Simulation summary

PET-OMat-S (machine-learned potential) predicts that CoPt2Cu2Al [Fmm2] (at 12 GPa) has a cell volume per atom of 13.0 Å³ per atom.